Q: What does PBEsol+DMFT give for PdPtSi [P4/nmm]?
A: The calculated VBM–CBM gap is 0.00 eV.

Q: What does LDA give for a two-dimensional (2D) nanosheet of Po3Bi2 (double layer, interlayer rotation 180°, Po over a subsurface Po site) (remark: doubtful: the gap is so narrow that the bands may be crossed or inverted)?
A: The calculated VBM–CBM gap is 0.09 eV.